Simulation summary

Crystal	Space group	Theory	Density of states within about 0.4 eV of the Fermi level [states/eV per atom]	Spin polarisation near the Fermi level [%]	Largest spin moment on one atom [μB]
LiV2O4	Fd-3m	RPBE	0.580	79.88	1.327